Simulation summary

According to PET-OMAD-S (machine-learned potential), Sc8AsP3Te4 (R-3m) (remark: without LO-TO splitting) has a highest optical phonon frequency at Γ of 339 cm^-1.

At the vdW-DF-cx level, hexagonal Br3 H1 Si1 (No. 173) (P = 4 GPa) (remark: without LO-TO splitting) shows a highest optical phonon frequency at Γ of 2256 cm^-1.

At the Hartree-Fock+SOC level, trigonal Ir1 K1 Se2 (No. 164) (remark: without LO-TO splitting) shows a highest optical phonon frequency at Γ of 229 cm^-1.

According to DFT (LDA), Rb2InH5 (P4/mmm) (remark: without LO-TO splitting) has a highest optical phonon frequency at Γ of 1366 cm^-1.

At the PET-OMat-S (machine-learned potential) level, NaLa2TlS4 (P2/m) (remark: without LO-TO splitting) shows a highest optical phonon frequency at Γ of 253 cm^-1.

At the DFT-PBEsol level, Ba2Pd4AuBi3 (P-4m2) (remark: without LO-TO splitting) shows a highest optical phonon frequency at Γ of 156 cm^-1.

At the PET-MAD-S 1.6 (machine-learned potential) level, rhombohedral C4 Mo1 Nb3 (No. 166) (remark: without LO-TO splitting) shows a highest optical phonon frequency at Γ of 572 cm^-1.

According to Stillinger-Weber (force field), Hg3CdSe2Te2 (R3m) (remark: without LO-TO splitting) has a highest optical phonon frequency at Γ of 239 cm^-1.

According to DFT-PBEsol, alpha-magnesium pyrovanadate (-3% axial strain in the [010] direction) (remark: without LO-TO splitting) has a highest optical phonon frequency at Γ of 997 cm^-1.

According to AM05, tetragonal ordered LiSn₀.₅Ge₀.₅Se₂ (No. 121) (remark: without LO-TO splitting) has a highest optical phonon frequency at Γ of 382 cm^-1.

According to SevenNet-0 (machine-learned potential), orthorhombic Ag3 F7 Fe1 (No. 65) (remark: without LO-TO splitting) has a highest optical phonon frequency at Γ of 413 cm^-1.

At the CHGNet 0.3.0 (machine-learned potential) level, TiTaO4 (I-4m2) (remark: without LO-TO splitting) shows a highest optical phonon frequency at Γ of 434 cm^-1.

At the DFT-PBEsol level, orthorhombic Bi1 O8 Sb1 Sc2 (No. 65) (remark: without LO-TO splitting) shows a highest optical phonon frequency at Γ of 722 cm^-1.

At the DFT-r2SCAN level, Sn3SeTe2 (P-3m1) (remark: without LO-TO splitting) shows a highest optical phonon frequency at Γ of 141 cm^-1.

At the DFT-PBEsol level, monoclinic C₁₃H₁₁Br₂N₂Sb (No. 8) (P = 8 GPa) (remark: without LO-TO splitting) shows a highest optical phonon frequency at Γ of 3136 cm^-1.

According to DFT-PBEsol, tetragonal Co2 Mn1 Ni4 Pt1 (No. 123) (remark: without LO-TO splitting) has a highest optical phonon frequency at Γ of 274 cm^-1.